1. NiVO4 (C2/c): DFT-HSE06 largest atomic moment 0.91 μB, magnetisation 0.00 T, lead of parallel spins over the best other order 0.0 meV per magnetic atom
2. MoSi2-type FeAl2 (I4/mmm): DFT-r2SCAN largest atomic moment 0.91 μB, magnetisation 0.00 T, size of the spin polarisation at Fermi level 0.00 %, lead of parallel spins over the best other order -18 meV per magnetic atom
3. monoclinic In2FeLi3O6 (C2/m): DFT-HSE06 largest atomic moment 4.06 μB, magnetisation 0.00 T, lead of parallel spins over the best other order -2 meV per magnetic atom
4. monoclinic MnCa5O6 (C2/m): DFT-HSE06 largest atomic moment 4.37 μB, magnetisation 0.00 T, lead of parallel spins over the best other order -5 meV per magnetic atom
5. cubic AlVMn2 (Fm-3m): DFT-r2SCAN largest atomic moment 3.29 μB, magnetisation 0.88 T, size of the spin polarisation at Fermi level 12 % [expt.: ordered moment 1.5 μB (L21, for Mn, 298 K, neutron powder diffraction), saturation moment per atom 0.455 μB (L2_1)]
6. Ni5O8 (R-3m): DFT-HSE06 largest atomic moment 1.70 μB, magnetisation 0.00 T, lead of parallel spins over the best other order -92 meV per magnetic atom
7. trigonal FeBaTeO6 (P312): r²SCAN+U (remark: the magnetic order is undecided) largest atomic moment 3.41 μB, magnetisation 0.35 T, lead of parallel spins over the best other order 0.0 meV per magnetic atom
8. tetragonal Ga2Co4FeV (P4/mmm): DFT-r2SCAN largest atomic moment 3.09 μB, magnetisation 0.00 T, size of the spin polarisation at Fermi level 0.00 %, lead of parallel spins over the best other order -14 meV per magnetic atom
9. orthorhombic CrIn2S4 (Imma): DFT-r2SCAN (remark: the magnetic order is undecided) largest atomic moment 3.32 μB, magnetisation 0.00 T, size of the spin polarisation at Fermi level 0.00 %, lead of parallel spins over the best other order -3 meV per magnetic atom
10. NaCuNi2F7 (C2/c): r²SCAN+U+rVV10 (remark: the magnetic order is undecided) largest atomic moment 1.72 μB, magnetisation 0.09 T, lead of parallel spins over the best other order -12.3 meV per magnetic atom
11. LaFe2Al2B (P4/mmm): DFT-r2SCAN largest atomic moment 1.91 μB, magnetisation 0.00 T, size of the spin polarisation at Fermi level 0.00 %, lead of parallel spins over the best other order -41 meV per magnetic atom
12. hexagonal Nb4CoS8 (P6_3/mmc): r²SCAN+rVV10 largest atomic moment 1.97 μB, magnetisation 0.00 T, size of the spin polarisation at Fermi level 0.00 %, lead of parallel spins over the best other order -32 meV per magnetic atom
13. orthorhombic FeK2O4 (Pnma): r²SCANh largest atomic moment 1.36 μB, magnetisation 0.00 T, lead of parallel spins over the best other order -1 meV per magnetic atom
14. tetragonal GaFe7 (I4/mmm): DFT-r2SCAN largest atomic moment 2.71 μB, magnetisation 2.19 T, size of the spin polarisation at Fermi level 35 %, lead of parallel spins over the best other order 81 meV per magnetic atom
15. monoclinic V4Mn5O12 (C2/c): r²SCAN+U largest atomic moment 4.01 μB, magnetisation 0.15 T, lead of parallel spins over the best other order -21 meV per magnetic atom
16. cubic Co7Ti (Fm-3m): DFT-r2SCAN largest atomic moment 2.05 μB, magnetisation 1.36 T, size of the spin polarisation at Fermi level 71 %, lead of parallel spins over the best other order 123 meV per magnetic atom